crystal; case; method; remark; ⁷¹Ga quadrupole coupling constant (C_Q) [MHz]; electric-field-gradient (EFG) asymmetry η
amorphous phase of InGaZnO₄ (270 K/ps quench); "Ga atom (bonded to 5 O; 3.48 Å from the defect) at interstitial H (charge -1; as a hydroxyl; nearest metals Ga at 2.5 Å, Zn at 2.6 Å, Zn at 2.7 Å, In at 2.7 Å and Zn at 2.8 Å)"; r²SCAN; "such values missed their lab check; a learned potential made the glass; it may ionize in a larger cell; metals trap two of the electrons, and in HSE06 such forms are almost never as stable as charge +1; includes a lasting rearrangement of the glass; the sign means little, as η is near 1"; -12.3; 0.98